[r2SCAN + a Boltzmann size-effect model] yttrium cobalt silicide (YCoSi2) [Cmcm], (011) top surface, current along [100], single crystal with fully diffuse surfaces (remark: not checked against measurements; its bulk resistivity comes from a calculation that missed its lab check): thin-film resistivity at 295 K (5 nm thick) = 34.5 μΩ cm, thin-film resistivity at 295 K (10 nm thick) = 27.1 μΩ cm, thin-film resistivity at 295 K (20 nm thick) = 23.4 μΩ cm
[HSE06 on r2SCAN geometries] glassy InGaZnO4, O atom (bonded to 2 Ga and 1 Zn; 3.83 Å from the defect) at an O vacancy holding one H (charge -1; as H on metal; the missing O was bonded to 2 In, 1 Ga and 1 Zn; nearest metals In at 1.8 Å, Zn at 1.9 Å, Ga at 2.3 Å, In at 2.6 Å and Zn at 3.0 Å) (remark: such values missed their lab check; a learned potential made the glass; it may ionize in a larger cell; metals trap two of the electrons, and in HSE06 such forms are almost never as stable as charge +1): quadrupole coupling C_Q of ¹⁷O = 5.91 MHz
[rev-vdW-DF2] clean (0001) surface of the β polymorph of Si3N4, band of the C-C stretch of CH3 bonded to C (mixed with the N-C stretch of CH3 bonded to N; the 2nd highest in wavenumber of 3 such; 2 modes per cell) at the reacting site after the step Hf(NEtMe)4 → Hf(NEtMe)3* + NEtMe*, 1.5 nm² cell (remark: not checked against measurements; the product may have lower forms): infrared intensity (per cell, field normal to the surface) = 16 km/mol
[HSE06 on r2SCAN geometries] amorphous oxide of Ga and Zn in the atomic ratio 2:1, O atom (bonded to 3 Ga and 1 Zn; to 2 Ga and 2 Zn without the defect; 3.82 Å from the defect) at an O vacancy (charge 0; the missing O was bonded to 2 Ga and 2 Zn; nearest metals Zn at 2.1 Å, Ga at 2.2 Å, Ga at 2.2 Å, Zn at 2.3 Å and Ga at 3.5 Å) (remark: such values missed their lab check; a learned potential made the glass): quadrupole coupling C_Q of ¹⁷O = -2.54 MHz